Al0.75Ga0.25Sb/In0.75Al0.25As0.8125Sb0.1875 on GaSb(001); HSE06 with spin–orbit coupling; CBO (In0.75Al0.25As0.8125Sb0.1875 relative to Al0.75Ga0.25Sb): -1.06 eV; VBO (Al0.75Ga0.25Sb relative to In0.75Al0.25As0.8125Sb0.1875): 0.215 eV; calculated band gap of Al0.75Ga0.25Sb: 1.35 eV; calculated band gap of In0.75Al0.25As0.8125Sb0.1875: 0.510 eV
Zn0.75Cd0.25S0.8125Te0.1875/Zn0.625Cd0.375S0.4375Se0.375Te0.1875 (substrate: GaAs(001)); HSE06 with spin–orbit coupling; CBO (Zn0.625Cd0.375S0.4375Se0.375Te0.1875 relative to Zn0.75Cd0.25S0.8125Te0.1875): -0.130 eV; VBO (Zn0.75Cd0.25S0.8125Te0.1875 relative to Zn0.625Cd0.375S0.4375Se0.375Te0.1875): -0.308 eV; calculated band gap of Zn0.75Cd0.25S0.8125Te0.1875: 2.12 eV; calculated band gap of Zn0.625Cd0.375S0.4375Se0.375Te0.1875: 1.68 eV
InGaAs (In fraction 0.125)/InGaP (In fraction 0.3125) (substrate: In0.3125Ga0.6875P(001)); HSE06 with spin–orbit coupling; CBO (In0.3125Ga0.6875P relative to In0.125Ga0.875As): 0.400 eV; VBO (In0.125Ga0.875As relative to In0.3125Ga0.6875P): 0.597 eV; calculated band gap of In0.125Ga0.875As: 1.14 eV; calculated band gap of In0.3125Ga0.6875P: 2.14 eV
InGaAs (In fraction 0.4375)/In0.4375Al0.5625As0.375P0.625 (substrate: In0.4375Al0.5625As0.375P0.625(001)); HSE06 with spin–orbit coupling; CBO (In0.4375Al0.5625As0.375P0.625 relative to In0.4375Ga0.5625As): 0.578 eV; VBO (In0.4375Ga0.5625As relative to In0.4375Al0.5625As0.375P0.625): 0.670 eV; calculated band gap of In0.4375Ga0.5625As: 0.762 eV; calculated band gap of In0.4375Al0.5625As0.375P0.625: 2.01 eV
GaAsP (P fraction 0.5)/AlAsP (P fraction 0.625) (substrate: GaAs0.5P0.5(001)); HSE06 with spin–orbit coupling; CBO (AlAs0.375P0.625 relative to GaAs0.5P0.5): -0.573 eV; VBO (GaAs0.5P0.5 relative to AlAs0.375P0.625): 0.640 eV; calculated band gap of GaAs0.5P0.5: 2.00 eV; calculated band gap of AlAs0.375P0.625: 2.07 eV
KNbO3/NaTaO3 (substrate: SrTiO3(001)); a dielectric-dependent hybrid with spin–orbit coupling (remark: this method failed a lab check: barrier for electrons); CBO (NaTaO3 relative to KNbO3): 1.13 eV
ZnCdSe (Zn fraction 0.375)/Zn0.4375Cd0.4375Mg0.125Se (substrate: InP(001)); HSE06 with spin–orbit coupling; CBO (Zn0.4375Cd0.4375Mg0.125Se relative to Zn0.375Cd0.625Se): 0.198 eV; VBO (Zn0.375Cd0.625Se relative to Zn0.4375Cd0.4375Mg0.125Se): 0.119 eV; calculated band gap of Zn0.375Cd0.625Se: 1.62 eV; calculated band gap of Zn0.4375Cd0.4375Mg0.125Se: 1.94 eV
In0.375Ga0.625As0.5625P0.4375/InGaP (In fraction 0.5625) (substrate: GaAs(110)); HSE06 with spin–orbit coupling; CBO (In0.5625Ga0.4375P relative to In0.375Ga0.625As0.5625P0.4375): 0.183 eV; VBO (In0.375Ga0.625As0.5625P0.4375 relative to In0.5625Ga0.4375P): 0.339 eV; calculated band gap of In0.375Ga0.625As0.5625P0.4375: 1.33 eV; calculated band gap of In0.5625Ga0.4375P: 1.85 eV